DFT results

| Formula | Case | Method | Remark | Lattice thermal conductivity (LTC) at T = 200 K [W m-1 K-1] | Lattice thermal conductivity (LTC) at T = 400 K [W m-1 K-1] | Lattice thermal conductivity (LTC) at T = 600 K [W m-1 K-1] |
|---|---|---|---|---|---|---|
| 4H-CSi | Cd_Si, 4H polytype, hexagonal (h) Si site, charge -2, no free-carrier scattering, 1e20 defects/cm³, averaged over directions | HSE06 (partly with r2SCAN force constants) + T-matrix and Boltzmann transport | the same calculation in r2SCAN missed its lab check on dopants that give free carriers; the defect's scattering is probably a little low; from a small supercell, whose images affect the defect strongly | 249 | 130 | 92.1 |